Simulation summary

Calculations on beryllium diffusion via vacancies in MoP (space group P6̄m2) (replacing molybdenum, with a molybdenum-site vacancy as its partner) with PBEsol on r²SCAN geometries (remark: the same calculation in r2SCAN missed its lab check; a structure wasn't relaxed in its final electronic state; an upper bound) yield a diffusion activation energy at constant vacancy concentration of 3.74 eV.